First-principles data

Formula & Symmetry & System & Method & Largest displacement of a host atom [angstrom] \\
\hline
tetragonal TaTi$_4$C$_4$ & #87 & neutral carbon self-interstitial, supercell of 36 atoms & DFT (r2SCAN) & 0.088 \\